Calculated properties

When TiVMoCo [#44] is calculated with HSE, the cell volume per atom is 13.4 Å^3/atom.
When ZnTiN2 [I-42d] (+4.5% biaxial strain in the (001) plane) is calculated with PBEsol+DMFT, the largest long-lived d-shell local moment in the paramagnetic state is 0.000 μB and the largest equal-time local magnetic moment of any d shell is 1.335 μB.